Compound, Symmetry, Case, Method, Result
LiMoOsAl, F-43m, -2.4% biaxial strain in the (001) plane, PBEsol, density of states within about 0.2 eV of the Fermi energy 0.128 states/eV per atom; energy relative to the unstrained structure 13.03 meV per atom; mean in-plane stress σ_∥ (positive = tensile) -6.251 GPa
Cd2Al2S2Se3, "P-3m1, no. 164", -, PET-MAD-S 1.6+D3(BJ) (machine-learned potential), formation energy from the elements -0.9 eV per atom
SrAl2Ge2O8, P-3, -, r²SCAN, ε(0) 7
GaAl5P5Sb, "P3m1, no. 156", -, GFN1-xTB (tight binding), volume 22 A^3/atom
Zr2Ta2CoIrSi4, "C222, no. 21", -, HSE06, net spin moment 0.3 μB/atom
Zr6NiInGa, "P-6, no. 174", -, PBEsol, formation energy from the elements -0.4 eV per atom
Y3ZrO, "Pm-3m, no. 221", -, HSE06, density of states within about 0.2 eV of the Fermi energy 1.058 states/eV per atom
Al2AsSb, "Pmn2_1, no. 31", -, TASK, hole effective mass m_h* harmonically averaged over directions 0.337 m_e